* HgAgCs2Cl6 (I4/mmm, no. 139): r²SCAN+rVV10 B_0 22 GPa